Calculated properties

crystal  method  remark  κAF(300 K) [W/(m·K)]  thermal diffusivity at room temperature [mm²/s]
amorphous Hf53Zr47 oxynitride with 25% N  r²SCAN+rVV10  a learned potential made the glass; this method failed its lab check; its conductivities tend to be low  0.874  0.353